Calculated properties

A Zn atom (neighbours O at 1.95, 1.98, 2.04 and 2.08 Å; nearest metal Ga at 3.18 Å) in amorphous InGaZnO4 (cooled at 3 K/ps) (defect-free, quenched sample 8) was studied in HSE06 ΔSCF on r2SCAN geometries (remark: not checked against measurements; a learned potential made the glass), where its core-level Zn 2p binding-energy shift (relative to its element's mean in the defect-free film) equals 0.15 eV.